DFT results

tetragonal Tl2Hg2K in No. 139 by linear response in PBEsol, with spin-orbit coupling -> electron-phonon coupling strength (SOC included) 1.43
Tc2SeS3 in P-1 by r²SCAN -> calculated energy gap 1.10 eV